First-principles data

Formula  Symmetry  Case  Functional  Remark  Result
Mg9GaSn2  P4/mmm  -  HSE06 hybrid DFT  -  density of states N(E) averaged over approximately E_F ± 0.4 eV 0.331 states/eV per atom
TaMo3Ge4Si4  Pm  As substituting for Si (next to 3 Ge, 3 Mo, 2 Si and 2 Ta), 1 in 8  DFT (PBEsol)  -  density of states N(E) averaged over approximately E_F ± 0.4 eV 0.171 states/eV per atom
Ge₇Si₄C₃  R3m, No. 160  -  AM05  -  density of states N(E) averaged over approximately E_F ± 0.4 eV 0.091 states/eV per atom
Mg₄Ag₅Bi  P4/mmm, No. 123  Bi-site Pb, 1 out of 4  DFT (PBEsol)  doubtful  density of states N(E) averaged over approximately E_F ± 0.4 eV 0.276 states/eV per atom
ordered Hf₀.₆₂₅Zr₀.₃₇₅C  P3m1, No. 156  -  r2SCAN+SOC  -  density of states N(E) averaged over approximately E_F ± 0.4 eV 0.185 states/eV per atom
Mg₂RhIn₃  Pmma, No. 51  neutral O in an interstitial position, 24-site supercell  r2SCAN+D3(BJ)-ATM  -  density of states N(E) averaged over approximately E_F ± 0.4 eV 0.346 states/eV per atom
Ti₂Ir₂In  P4/mbm, No. 127  neutral In antisite on the Ir site, 40-site supercell  mBEEF  -  density of states N(E) averaged over approximately E_F ± 0.4 eV 0.533 states/eV per atom
Sc₃RuAg₂  P4/mmm, No. 123  neutral Sc-site vacancy (14-fold site), 24-site supercell  r2SCAN+rVV10  -  density of states N(E) averaged over approximately E_F ± 0.4 eV 0.571 states/eV per atom
HfTiGe  Fmmm, No. 69  -  SG4  -  density of states N(E) averaged over approximately E_F ± 0.4 eV 0.885 states/eV per atom
cubic trivanadium silicide  -  -  DFT (PBEsol)  -  density of states N(E) averaged over approximately E_F ± 0.4 eV 1.252 states/eV per atom
rhombohedral perovskite LaNiO₃  -  Ni-site vanadium, 25% V-doped  r2SCAN-L  doubtful: the average over energy may be far from the value at the Fermi level itself, and can even change the other way  density of states N(E) averaged over approximately E_F ± 0.4 eV 0.327 states/eV per atom; spin polarization around the Fermi energy 32.72 %
ordered Ga₀.₈Al₀.₂As₀.₂Sb₀.₈  R3m, No. 160  -  HSE06 hybrid DFT  -  density of states N(E) averaged over approximately E_F ± 0.4 eV 0.032 states/eV per atom
Mn3Si  Fm-3m  Ag substituting for Mn (next to 4 Mn and 4 Si), 1 in 24  DFT (PBEsol)  doubtful  density of states N(E) averaged over approximately E_F ± 0.4 eV 0.885 states/eV per atom; spin polarization around the Fermi energy 57.42 %; cell spin magnetic moment 12.32 Bohr magnetons; highest spin magnetic moment among all atomic sites 2.269 Bohr magnetons
La₃Cu₄P₄O₂  I4/mmm, No. 139  neutral P antisite on the Cu site, 26-site supercell  N12  -  density of states N(E) averaged over approximately E_F ± 0.4 eV 0.205 states/eV per atom
D022 MoNi₃  -  neutral Ni-site vacancy (site 1 of 2), 36-site supercell  r2SCAN+rVV10  -  density of states N(E) averaged over approximately E_F ± 0.4 eV 0.771 states/eV per atom
tricopper silicide (Cu₃Si)  Pmmn, No. 59  neutral Cu antisite on the Si site, 32-site supercell  r2SCAN meta-GGA  -  density of states N(E) averaged over approximately E_F ± 0.4 eV 0.271 states/eV per atom